HfReS2Se2 (P3m1), lattice fixed to that of MoReS2Se2 by PBE+D3(BJ) => ⟨dNN⟩ 2.480 angstrom, average nearest-neighbor distance at the 6-coordinate Hf site 2.561 angstrom
Ca4Bi2PN (Amm2) by LDA+SOC (remark: doubtful: it includes the strain energy of another functional's geometry) => formation energy from the elements -0.88 eV per atom